Simulation summary

Task: estimate the CCSD(T)//ωB97X-D3(BJ) result for the Br-loss channel forming SeBr₂⁻ in DEA to gaseous SeBr₃ (remark: not checked against measurements).
Answer: thermodynamic threshold energy at 0 K -1.87 eV

Task: estimate the r2SCAN-D4/SMD//B3LYP-D4 result for the aqueous cleavage of the Si-Cl bond of Si(OSiH3)(OH)2-Cl (a cluster model of SiO2 with leftover Cl) by acid hydrolysis with H3O⁺ (3 further explicit waters, etchant at 1 mol/L, associative path) (remark: this method missed its lab check; probably too high, as the hydronium must stay beside the bond).
Answer: Gibbs free energy of the reactant complex relative to the separated reactants at 25 °C 26.0 kJ mol⁻¹, Gibbs free energy of the first transition state (Si-O bond formation) relative to the separated reactants at 25 °C 60.8 kJ mol⁻¹, ΔG of the adduct intermediate with respect to the separate reactants at 25 °C 55.7 kJ mol⁻¹, Gibbs free energy of TS2 (Si–Cl bond cleavage with H transfer) relative to the separated reactants at 25 °C 53.8 kJ mol⁻¹ and ΔG of the product complex vs. separated reactants (25 °C) 21.6 kJ mol⁻¹

Task: estimate the ωB97X-D3(BJ) result for gaseous TiF4(NMe3) (name: tetrafluoro(trimethylamine)titanium).
Answer: net atomic charge of titanium in the Hirshfeld scheme 0.68 e, charge on each fluorine atom by Hirshfeld partitioning -0.23 e and Hirshfeld charge on the trimethylamine ligand 0.26 e

Q: What does LDA on r2SCAN geometries give for the antiphase boundary on (110) in BAs (F-43m) (after sliding sideways from the ideal structure, with 10×10²⁰ free electrons per cm³) (remark: not checked against measurements)?
A: The fault energy per unit area is 225 mJ/m².

Q: What does harmonic transition-state theory on r2SCAN+rVV10//rev-vdW-DF2 give for BH₂Cl* → BH₂* + Cl* on Co(0001) (remark: the same calculation in rev-vdW-DF2 missed its lab check on barriers)?
A: The 200 °C forward rate constant, log10(k/s⁻¹) is 10.6, the 300 °C forward rate constant, log10(k/s⁻¹) is 11.1, the 400 °C forward rate constant, log10(k/s⁻¹) is 11.4, the 300 °C reverse rate constant per site at unit coverages, log10(k/s⁻¹) is 8.0 and the log₁₀ of the surface reaction probability per collision from the gas phase at 300 °C is 0.0.

Q: What does transition-state theory on ωB97M-V//r2SCAN+rVV10 with a CCSD(T) cluster correction give for the reaction Ge-H* + SiCl4 → Ge-SiCl3* + HCl (ligand exchange on a hydrogen-ended surface) on Ge(100)-(2×1), with one H on each dimer atom (1.28 nm² cell) (remark: not checked against measurements)?
A: The log10(k/s⁻¹) from the adsorbed state at 300 °C is -5.0 and the log10(k/s⁻¹) from the adsorbed state at 400 °C is -2.3.

Task: estimate the r2SCAN+rVV10 result for the reaction C6H6N* + H* → aniline at a full inhibitor layer of aniline (bound by aniline + OH* → C6H6N* + H2O; 4.2 per nm²) on amorphous HfO2 with 6.7 OH per nm² (1.19 nm² cell) (remark: this method missed its lab check on layers' densities and losses; a higher saddle may lie on the way; an unconfirmed saddle; one patch of a glass that a learned potential made).
Answer: activation energy 0.67 eV

Task: estimate the DD-RSH-CAM result for O substituting for C in 4H-silicon carbide (on the 2b site with 4 Si neighbours at a mean 1.88 Å).
Answer: r_min(O–Si), charge state q = +2 1.98 Å, O off-site displacement, q = +2 0.01 Å, r_min(O–Si), charge state q = +1 1.83 Å, O off-site displacement, q = +1 0.38 Å, r_min(O–Si), charge state q = 0 1.75 Å and O off-site displacement, q = 0 0.70 Å